Computed values

DFT (PBEsol) gives Zr5Si2C3 (space group R-3m) a near-Fermi-level density of states (DOS, window half-width ≈ 0.2 eV) of 0.295 states/eV per atom, a Hill-averaged shear modulus GH of 115.8 GPa, a polycrystalline Young's modulus (Hill) of 283.7 GPa, a second-order elastic constant C11 of 311.0 GPa, a second-order elastic constant C12 of 89.63 GPa and a second-order elastic constant C13 of 109.8 GPa.